Simulation summary

We ran DFT (PBEsol) on K<sub>Ba</sub> (site 1 of 2) in Ba<sub>3</sub>YHf<sub>2</sub>O<sub>9</sub> (P-3m1) (11.1% K) and found that its density of states N(E) averaged over approximately E<sub>F</sub> ± 0.4 eV is 0.738 states/eV per atom.
When the (11-20) LaRhGa surface (P6<sub>3</sub>/mmc) (8.7 Å film) is calculated with r2SCAN+SOC (remark: doubtful: the cells may differ in a second way, such as a distortion that only some of them made, so their differences needn't come from the stated change), the WF is 3.69 eV.
When the (1 0 1) Zr<sub>2</sub>Nb<sub>2</sub>Pd surface (I4/mmm) (13.1 Å film) is calculated with r2SCAN meta-GGA, the density of states N(E) averaged over approximately E<sub>F</sub> ± 0.2 eV is 0.950 states/eV per atom.
We ran r2SCAN meta-GGA on Nb<sub>i</sub> (q = 0) in TaNbC<sub>2</sub> (P-6m2) (32-atom cell) and found that its density of states N(E) averaged over approximately E<sub>F</sub> ± 0.4 eV is 0.378 states/eV per atom.